Computed values

At the HSE level, beta-GaCo (ε_biax = +3% in the (111) plane) shows a lowest zone-center optical phonon frequency (negative if imaginary) of 196.9 cm-1. At the GFN1-xTB (tight binding) level, trigonal In3P2As (P-3m1) shows a lowest zone-center optical phonon frequency (negative if imaginary) of 107.6 cm-1. According to vdW-DF-cx, cubic AgNa3I3Br (Pm-3m) has a lowest zone-center optical phonon frequency (negative if imaginary) of 29.81 cm-1. At the MACE-MPA-0 (machine-learned potential) level, rhombohedral Si5C3 (R3m) (-1% [0001] uniaxial strain) shows a lowest zone-center optical phonon frequency (negative if imaginary) of 93.42 cm-1.